Task: estimate the r²SCAN result for the Pd-Au-Al compound Pd4AuAl in Cmmm.
Answer: permittivity at 633 nm (ε1) -8.3 and permittivity at 633 nm (ε2) 18

Q: What does r2SCAN+U give for the yttrium scandium chromium oxide YScCr2O6 in R3?
A: The field gradient Vzz (Y) is 11.4 ×10²¹ V/m², the field gradient's asymmetry (Y) is 0.00, the field gradient Vzz (Sc) is 3.57 ×10²¹ V/m², the field gradient's asymmetry (Sc) is 0.00, the quadrupole coupling size (Sc) is 19.0 MHz and the highest NQR line (Sc) is 4.07 MHz.

Task: estimate the r²SCAN result for the titanium indium hydride Ti3InH in Pm-3m.
Answer: reflectance (450 nm) 47 %, reflectance (550 nm) 56 %, reflectance (633 nm) 56 % and reflectance (650 nm) 56 %

Task: estimate the r2SCAN+rVV10 result for C10H8CaF4O6 in C2/c.
Answer: electrons per atom (filled shells, F 2p) 5.2 and band centre from the valence band top (filled shells, F 2p) -5.70 eV

Task: estimate the r²SCAN result for the Ti-Pt-Zn compound Ti4PtZn3 in Pmma.
Answer: volume 15.4 Å³/atom

Task: estimate the r²SCAN result for the terbium copper germanide TbCuGe in P6_3mc.
Answer: shear modulus 51.0 GPa, Young's modulus 128 GPa, Poisson ratio 0.26, density 8.56 g/cm³, hydrostatic bulk modulus 75.0 GPa and universal anisotropy index 2.4

Q: What does r²SCAN give for Fe2VAl in P4/mmm?
A: The mean interband ε2 from 800 to 2500 nm is 19.

Task: estimate the r²SCAN result for the Ti-Zn compound TiZn in P4/mmm.
Answer: resistivity times mean free path along worst axis 18.3 ×10⁻¹⁶ Ω m²

Q: What does r²SCAN give for Hf2ZrFeIr2Al3 in Cm?
A: The electrons per atom (filled shells, Ir 5d) is 8.0, the band centre from the Fermi level (filled shells, Ir 5d) is -3.26 eV, the electrons per atom (filled shells, Al 3p) is 2.3 and the band centre from the Fermi level (filled shells, Al 3p) is -3.11 eV.

Task: estimate the r²SCAN result for CaBiIrO6 in P-31c.
Answer: largest spin moment within a sphere 0.75 μB

Task: estimate the HSE06 result for the thallium promethium dysprosium sulfide Tl3PmDy2S6 in C2/m (remark: 4f levels left out).
Answer: computed least direct gap 2.56 eV, computed band gap with spin-orbit coupling 2.07 eV and computed least direct gap with spin-orbit coupling 2.38 eV

Q: What does HSE06 give for LaRh4In in F-43m?
A: The computed band gap is 0.00 eV.